DFT results

FeCo5Al3Si3 in Imm2, No. 44 was studied in TM (remark: doubtful: it includes the strain energy of another functional's geometry), where its ΔH_mix relative to Co2AlSi (Fm-3m) and Fe2AlSi (Fm-3m) equals -1.694 meV/atom.
Fe5CoAl3Si3 in Imm2 was studied in TM (remark: doubtful: it includes the strain energy of another functional's geometry), where its ΔH_mix relative to Co2AlSi (Fm-3m) and Fe2AlSi (Fm-3m) equals -24.88 meV/atom.